Simulation summary

[AM05] La₂Ni₃P₄ [P-4m2], Co substitutional on Ni (Co_Ni) (site 3 of 3), substitution level 1/12 (remark: doubtful: it includes the strain energy of another functional's geometry): energy of substitution = 0.2 eV
[HSE] Cu₂ZnIn₂S₅ [P1], Tl substitutional on In (Tl_In) (site 1 of 2), substitution level 1/8: energy of substitution = 1.3 eV
[DFT-LDA] tetragonal molybdenum digermanide, Sb substitutional on Ge (Sb_Ge), substitution level 1/18 (remark: doubtful: it includes the strain energy of another functional's geometry): energy of substitution = 1.0 eV
[r2SCAN+SOC] Sn₄Sb₃Te [Cmmm], Se substitutional on Te (Se_Te), substitution level 1/4 (remark: doubtful: it includes the strain energy of another functional's geometry): energy of substitution = -0.2 eV
[r²SCAN] MgV₂O₄ [I4₁/amd], Li substitutional on vanadium (Li_V), substitution level 1/8 (remark: doubtful: the reference from which the result counts may be unsound): energy of substitution = 0.3 eV
[r²SCAN] niobium(IV) selenide (NbSe₂) [P6₃/mmc], Ca substitutional on Nb (Ca_Nb) (site 2 of 2), substitution level 1/12 (remark: doubtful: it includes the strain energy of another functional's geometry): energy of substitution = 0.5 eV
[r2SCAN+rVV10] VCo3 [Pm-3m], Au substituting for Co, 1 in 24: energy of substitution = 1.0 eV
[r2SCAN+rVV10] AgAuS₂ [P-1], Cd substitutional on Ag (Cd_Ag), substitution level 1/9 (remark: doubtful: it includes the strain energy of another functional's geometry): energy of substitution = -0.8 eV